First-principles data

| crystal | symmetry | system | theory | remark | isotropic HFCC a_iso of antimony-121 [MHz] | anisotropic ¹²¹Sb hyperfine constant b (A∥ = a + 2b) [MHz] |
|---|---|---|---|---|---|---|
| alpha-Al2O3 | R-3c | Sb on Al's site, charge -1, spin 1/2, about C3 symmetry, nucleus: Sb with 3 O at 2.08 Å, part of the defect and with the most spin | r2SCAN on HSE06 geometries | the isotropic part lacks core polarization; in a test radical the isotropic part was over 25% off the all-electron value | -829 | 674 |